{"compound": "surface-fluorinated (-111)-oriented monoclinic HfO2 (fluorine areal density 18.3 nm⁻²)", "system": "S atom (bonded to H and C, and to Hf of the surface) of intact adsorbed MeSH, surface concentration Γ = 0.76 nm⁻²", "method": "r2SCAN+rVV10", "remark": "the surface is metastable, as it has a lower form; a bond of the surface opens", "bond length S-H [Å]": 1.34, "bond length S-C [Å]": 1.82, "bond length S-Hf (to the surface) [Å]": 2.92, "height above the adsorbate-free surface's top heavy atom [Å]": 0.7}